Crystal & System & Theory & Remark & Specific resistance for spin-up electrons [fΩ m²] & Spin-down specific resistance [fΩ m²] \\
\hline
Σ13 (431)[-111] symmetric tilt grain boundary in CsCl-type RuAl & - & PBEsol + Landauer transport & the same calculation in r2SCAN missed its lab check on pure metals' clean boundaries; its magnetic state is unsure & 2.12 & 2.12 \\
Mn at the symmetric Σ11 (113)[1-10] tilt GB in face-centered cubic Cu & substituting for Cu, 4.72 solute atoms per nm² & r²SCAN + Landauer transport & this method missed its lab check on pure metals' clean boundaries; what a magnetic solute adds depends strongly on the functional; may not be converged & 0.151 & 0.772 \\